DFT results

1. MnRh2Sb (I4/mmm): DFT-PBEsol lattice parameter along the a axis 4.084 Å, c 7.130 Å, mass density 10.69 g/cm^3, mean distance to the closest neighbouring atom 2.710 Å
2. AgNi₂AsO₆ (R3), magnetic moments reversed on every other (10-11) plane: DFT-r2SCAN net spin moment 0.2 μB per atom
3. CoSnO3 (R-3): DFT-r2SCAN volume 11 Å3/atom
4. AgCuBr₆ (P312): PET-MAD-S 1.6 (machine-learned potential) frequency of the lowest Γ-point optical mode (negative values denote imaginary frequencies) 37.75 1/cm